At the r2SCAN+rVV10 level, the reaction Hf* + 4 F* + 3 Zn(C2H5)2(g) → Hf vacancy + HfF(C2H5)3(g) + 3 ZnF(C2H5)(g) at a top Hf atom (originally bonded to 6 F) on HfF$_4$ surface with (100) orientation (1.52 nm² slab cell) (remark: this method missed its lab check on which materials etch) shows an overall energy of reaction per atom etched of 7.16 eV. According to HSE06-D3(BJ)//r2SCAN+rVV10, the reaction Hf* + 4 F* + 4 Ga(NMe2)3(g) → Hf vacancy + Hf(NMe2)4(g) + 4 GaF(NMe2)2(g) at a top Hf atom (originally bonded to 5 F and 1 O) on amorphous HfO$_2$ (6.7 F nm⁻²) (1.19 nm² slab cell) (remark: r2SCAN+rVV10 missed its lab check on which materials etch; one patch of a glass that a learned potential made; the surface is metastable, as it has a lower form) has an overall energy of reaction per atom etched of 5.75 eV. According to r2SCAN+rVV10, the reaction Al* + 3 F* + 2 NH3(g) → Al vacancy + AlF3(NH3)2(g) at a top Al atom (originally bonded to 5 F) on α-AlF$_3$(01$\bar{1}$2) at its fivefold-coordinated site (1.92 nm² slab cell) (remark: not checked against measurements) has an overall energy of reaction per atom etched of 2.85 eV. According to r2SCAN+rVV10, the reaction Hf* + 4 F* + SiH4(g) → Hf vacancy + HfHF3(g) + SiH3F(g) at a top Hf atom (originally bonded to 6 F) on amorphous HfF4 (1.39 nm² cell) (remark: this method missed its lab check on which materials etch; one site of one small amorphous model) has an overall energy of reaction per atom etched of 4.00 eV. According to RPBE//r2SCAN+rVV10, the reaction Al* + 3 F* + CO(g) → Al vacancy + AlF3(CO)(g) at a top Al atom (originally bonded to 3 F and 3 O) on fluorinated (0001)-oriented alpha-phase Al$_2$O$_3$, fluorine areal density 10.2×10¹⁴ cm⁻² (after surface restructuring, in a cell of 1.37 nm²) (remark: not checked against measurements; the starting site has a lower form; the surface has many rebuilt forms, and lower ones may exist) has an overall energy of reaction per atom etched of 2.34 eV. According to HSE06-D3(BJ)//r2SCAN+rVV10, the etch reaction LaF3(s) + 3 HCl(g) → LaCl3(g) + 3 HF(g) of solid LaF$_3$ in P-3c1 (remark: only r2SCAN+rVV10 has a lab check's verdict) has an overall energy of reaction per atom etched of 4.36 eV. According to r2SCAN+rVV10, the reaction Zr* + 4 F* + 3 HCl(g) → Zr vacancy + ZrFCl3(g) + 3 HF(g) at a top Zr atom (originally bonded to already come out onto the surface, 6.4 Å from its site, and has 6 F) on fluorinated m-ZrO$_2$($\bar{1}$11), F areal density 18.0 × 10¹⁴ cm⁻² (after surface restructuring, in a cell of 1.33 nm²) (remark: this method missed its lab check on which materials etch; the surface has many rebuilt forms, and lower ones may exist; the surface is metastable, as it has a lower form) has an overall energy of reaction per atom etched of 3.12 eV. According to ωB97M-V//r2SCAN+rVV10, the reaction In* + 3 F* + Hhfac(g) → In vacancy + InF2(hfac)(g) + HF(g) at a top In atom (originally bonded to 3 O and 3 F) on F-covered bixbyite In$_2$O$_3$(111) with 3.4 F atoms per nm² (1.78 nm² slab cell) (remark: r2SCAN+rVV10 missed its lab check on which materials etch) has an overall energy of reaction per atom etched of 5.86 eV.